First-principles data

formula  space group  functional  average plasma frequency [eV]
MgTi3N  Pm-3m  r2SCAN, from the Fermi surface  3.25
Sc2GeN  P63/mmc  r2SCAN, from the Fermi surface  4.04
AgGa3  Pm-3m  r2SCAN, from the Fermi surface  10.49
Ta2NbB2  Cmmm  r2SCAN, from the Fermi surface  4.74
Hg3SbO2F6  R-3m  r2SCAN+rVV10, from the Fermi surface  2.97
LiZn5N4  P-42m  r2SCAN, from the Fermi surface  3.06
TaAu3  I4/mmm  r2SCAN+rVV10, from the Fermi surface  4.42
CaY2Au6  I4/mmm  r2SCAN, from the Fermi surface  4.15